With HSE06 on r2SCAN geometries, we obtain for silicon on the gallium site at the undissociated screw dislocation in GaP in F4̄3m, No. 216 (Burgers vector 1/2⟨110⟩, line along ⟨110⟩, core structure: glide set, reconstructed with a double period, one defect per 15.4 Å of line) (remark: not checked against measurements) a most stable charge state (at the core, Fermi level at mid-gap) of 1 e, a most stable charge state (in the bulk, Fermi level at mid-gap) of 1 e, a transition level above the bulk valence band (+1/0, at the core) of 1.18 eV and a transition level above the bulk valence band (0/-1, at the core) of 1.30 eV.